With DFT-r2SCAN, we obtain for La₃InCrS₇ (P1) (at a temperature of 300 K) a phonon thermal conductivity in the a direction inside one 100 nm grain of 0.72 W/(m·K), an intragranular κ_lat along the b axis (grain size 100 nm) of 0.53 W/(m·K) and a c-axis κ_ph within one 100 nm crystallite of 0.55 W/(m·K).
With DFT-r2SCAN, we obtain for PdSnF₆ (R3̄) (at a temperature of 300 K) a phonon thermal conductivity in the a direction inside one 100 nm grain of 3.6 W/(m·K), an intragranular κ_lat along the b axis (grain size 100 nm) of 3.6 W/(m·K) and a c-axis κ_ph within one 100 nm crystallite of 4.9 W/(m·K).
With r2SCAN+U, we obtain for YNi₂SbO₆ (R3) (at a temperature of 300 K) a phonon thermal conductivity in the a direction inside one 100 nm grain of 5.0 W/(m·K), an intragranular κ_lat along the b axis (grain size 100 nm) of 5.0 W/(m·K) and a c-axis κ_ph within one 100 nm crystallite of 4.9 W/(m·K).
Calculations on CuCrHfS₄ (Imma) (at a temperature of 300 K) with DFT-r2SCAN yield a phonon thermal conductivity in the a direction inside one 100 nm grain of 3.8 W/(m·K), an intragranular κ_lat along the b axis (grain size 100 nm) of 3.7 W/(m·K) and a c-axis κ_ph within one 100 nm crystallite of 2.2 W/(m·K).
With r2SCAN+rVV10, we obtain for EuBr₂ (P4/n) (at a temperature of 300 K) a phonon thermal conductivity in the a direction inside one 100 nm grain of 0.53 W/(m·K), an intragranular κ_lat along the b axis (grain size 100 nm) of 0.53 W/(m·K) and a c-axis κ_ph within one 100 nm crystallite of 0.45 W/(m·K).
Calculations on Zn3Al2SeS5 (R3) (at 300 K) with DFT-r2SCAN yield a phonon thermal conductivity in the a direction inside one 100 nm grain of 3.9 W/(m·K), an intragranular κ_lat along the b axis (grain size 100 nm) of 3.9 W/(m·K) and a c-axis κ_ph within one 100 nm crystallite of 3.3 W/(m·K).
With r2SCAN+U, we obtain for Cu₂GaCrO₄ (P3̄m1) (at a temperature of 300 K) a phonon thermal conductivity in the a direction inside one 100 nm grain of 16 W/(m·K), an intragranular κ_lat along the b axis (grain size 100 nm) of 16 W/(m·K) and a c-axis κ_ph within one 100 nm crystallite of 20 W/(m·K).
With DFT-r2SCAN, we obtain for MnCrVS₄ (Cm) (at a temperature of 300 K) a phonon thermal conductivity in the a direction inside one 100 nm grain of 2.4 W/(m·K), an intragranular κ_lat along the b axis (grain size 100 nm) of 3.3 W/(m·K) and a c-axis κ_ph within one 100 nm crystallite of 2.2 W/(m·K).